First-principles data

1. the reaction SiClN(C(CH3)(NCH(CH3)2))(CH(CH3)2)* → SiN(C(CH3)(NCH(CH3)2))(CH(CH3)2)* + Cl* on Ni-terminated δ-Ni2Si(100) (axes b < a < c): optB88-vdW//rev-vdW-DF2 (remark: the same calculation in rev-vdW-DF2 missed its lab check) forward activation barrier from the adsorbed reactant 0.37 eV
2. bond cleavage in Mo(NH2)F2* yielding Mo(NH)F2* and H* on the Mo/N-terminated (001) facet of β-phase Mo2N: optB88-vdW//rev-vdW-DF2 (remark: the same calculation in rev-vdW-DF2 missed its lab check) forward activation barrier from the adsorbed reactant 1.17 eV